DFT results

DFT-r2SCAN run on HfRhPt4 (C2/m) finished: reflectance at 450 nm = 55 %, reflectance at 550 nm = 60 %, reflectance at 633 nm = 66 %, reflectance at 650 nm = 67 %
DFT-r2SCAN run on Y3AuO (Cmcm) finished: reflectance at 450 nm = 41 %, reflectance at 550 nm = 50 %, reflectance at 633 nm = 53 %, reflectance at 650 nm = 54 %